Calculated properties

bixbyite Y2O3, fluorine-for-oxygen substitution paired with a silicon-for-yttrium substitution, defect charge 0, Y site with CN = 6, host d(Y–O) = 2.25–2.33 Å by DFT (r2SCAN) => Bader charge of Y (one atom 4.3 Å from the defect's centre) 2.15 e, Bader charge of Y (one atom 4.4 Å from the defect's centre) 2.16 e